Calculated properties

Compound, Symmetry, System, experiment, Method, Result
monoclinic Mg5AsP7, Cm, -, -, PBEsol, lowest zone-center optical phonon frequency (negative if imaginary) 32.41 cm^-1
Mg2Ru3In, Cmmm, -, -, HSE06, lowest zone-center optical phonon frequency (negative if imaginary) -159.0 cm^-1
monoclinic BaSrAsSbO6, Cm, -, -, r2SCAN, lowest zone-center optical phonon frequency (negative if imaginary) 83.81 cm^-1; ε∞ (isotropic average) 5.244; directionally averaged long-wavelength refractive index 2.290
tetragonal rutile SnO2, -, -, "thermal conductivity 30.4 W/(m K) (328 K), thermal conductivity 55 W/(m K) (rutile, in the basal plane), thermal conductivity 51.4 W/(m K) (tetragonal, single crystal, along c, 298 K, laser flash)", PBEsol, lowest zone-center optical phonon frequency (negative if imaginary) 103.6 cm^-1; directionally averaged lattice thermal conductivity κL at room temperature 37.03 W/mK; phonon thermal conductivity κph in the plane normal to c at room temperature 31.02 W/mK; c-axis κ_lat at room temperature 49.05 W/mK; average lattice thermal conductivity of the isotopically pure crystal at room temperature 38.98 W/mK
orthorhombic ZnPb3S2Se2, Pmm2, -, -, PBEsol, lowest zone-center optical phonon frequency (negative if imaginary) -114.9 cm^-1
monoclinic Cs3RbAu2AsP, Pm, lattice parameters set to Cs3KAu2AsP values, -, r2SCAN, lowest zone-center optical phonon frequency (negative if imaginary) 35.05 cm^-1
tetragonal Ag2Pt5, I4/mmm, lattice parameters set to Ag2Ru5 values, -, r2SCAN, lowest zone-center optical phonon frequency (negative if imaginary) 47.19 cm^-1
orthorhombic Ru3Zn, Pmmm, -, -, PBEsol, lowest zone-center optical phonon frequency (negative if imaginary) 131.7 cm^-1